Computed values

At the LDA+SOC level, a sheet of MoSSe (space group P-3m1) (4 layers) shows an ionization potential of 5.5 eV. According to DFT (PBEsol), the (100) surface of HfO2 (space group P42/nmc) (5.3 Å film) has an ionization potential of 4.7 eV. At the rev-vdW-DF2 level, a (010)-oriented GeSb2Se2SnTe3 surface (space group #8) (11.8 Å thick film) shows an ionization potential of 4.7 eV. At the DFT (PBEsol) level, a (100)-oriented theta-aluminum oxide surface (22.9 Å thick film) shows an ionization potential of 6.8 eV. According to PBE+D3(BJ), a 2D sheet of ordered CdI1.5Cl0.5 (space group #166) (3L) has an ionization potential of 6.3 eV. At the DFT (PBEsol) level, a 2D sheet of BiSbSe3 shows an ionization potential of 5.8 eV. At the DFT (PBEsol) level, a (010)-oriented As4Sr3 surface (space group #43) (8.9 Å thick film) shows an ionization potential of 3.3 eV. According to vdW-DF2, the (010) surface plane of Ta2O5 (tantala) (space group #65) (19.7 Å thick film) has an ionization potential of 5.7 eV. At the DFT-LDA level, a 2D sheet of ordered Sb2Se0.5S2.5 (remark: doubtful) shows an ionization potential of 6.2 eV. At the PW91 level, the (100) surface of Ga2Al3Sb5 (space group C2) (14.6 Å film) shows an ionization potential of 4.4 eV. According to DFT (PBEsol), a (010)-oriented monoclinic ClKO3 surface (space group #11) (5.6 Å thick film) has an ionization potential of 6.9 eV. At the WC level, the (11-20) surface of HgZnTe2 (space group R3m) (4.4 Å film) shows an ionization potential of 5.2 eV. At the DFT-LDA level, the (100) surface of In2GaAs3 (space group I-4m2) (4.2 Å film) shows an ionization potential of 5.1 eV. According to SCAN, the (10-10) surface of wurtzite AlN (space group P63mc) (16.2 Å film) has an ionization potential of 5.9 eV. Experimentally, AlN (P63mc) has an ionisation energy of 9.5 eV (air-exposed epitaxial film, unchanged after sputter and anneal, synchrotron ARUPS). According to DFT (PBEsol), a (010)-oriented monoclinic zirconium dioxide surface (7.8 Å thick film) (remark: doubtful: the cell's symmetry or starting geometry may have kept it from a lower structure) has an ionization potential of 3.6 eV. At the DFT (PBE) level, a (100)-oriented ordered In0.5Ga0.5S surface (space group #31) (9.4 Å thick film) shows an ionization potential of 5.7 eV. According to DFT (r2SCAN), a (0001)-oriented ilmenite nickel(II) titanate surface (space group #148) (4.5 Å thick film) (remark: not the ground state) has an ionization potential of 2.3 eV. At the HSE06@PBE level, a (0001)-oriented β-silicon nitride surface (4.4 Å thick film) shows an ionization potential of 6.8 eV. According to DFT-LDA, a (0001)-oriented alpha-quartz germania surface (9.6 Å thick film) has an ionization potential of 8.6 eV. At the DFT (PBEsol) level, a 2D sheet of ZnGa2S4 (zinc thiogallate) shows an ionization potential of 5.2 eV. According to DFT-LDA, a (110)-oriented Al3N2P surface (space group #36) (15.1 Å thick film) has an ionization potential of 5.9 eV. At the DFT (PBEsol) level, a (010)-oriented AlBN2 surface (space group #8) (4.1 Å thick film) shows an ionization potential of 4.9 eV. According to DFT (PBEsol), the (11-20) surface plane of MgSiN2 (magnesium silicon nitride) (space group #156) (6.2 Å thick film) has an ionization potential of 5.0 eV. According to DFT-LDA, a 2D sheet of BiSbTe3 (space group #10) (3L) has an ionization potential of 4.8 eV. According to DFT (r2SCAN), a 2D sheet of 2H-SSeW (2L) (remark: doubtful) has an ionization potential of 4.5 eV. At the HSE06@PBE level, a 2D sheet of BN (boron nitride) (space group #187) (2L) (remark: doubtful) shows an ionization potential of 6.7 eV. At the HSE06@PBE level, the (010) surface of HfZrO4 (space group P21/m) (3.6 Å film) shows an ionization potential of 7.4 eV. According to DFT (r2SCAN), the (100) surface of stishovite (SiO2) (space group P42/mnm) (10.6 Å film) has an ionization potential of 9.0 eV. In the lab, SiO2 (amorphous) shows an ionisation energy of 9.4 eV. According to DFT (PBEsol), the (0001) surface of InGaO3 (space group R-3) (18.8 Å film) has an ionization potential of 6.2 eV. According to PBE0+D3(BJ), a (100) film of SrCaTi2O6 (about 8 Å thick, with S for the outermost O) has an ionization potential of 8.2 eV. At the DFT (PBEsol) level, the (001) surface of BaLa2ZrO6 (space group P21/c) (9.0 Å film) shows an ionization potential of 4.3 eV. According to DFT (PBEsol), a neutral Sb-on-Bi antisite (next to 1 Se and 5 Te) in a sheet of Bi3SSbSeTe4 (20-site supercell) (remark: doubtful) has an ionization potential of 5.2 eV.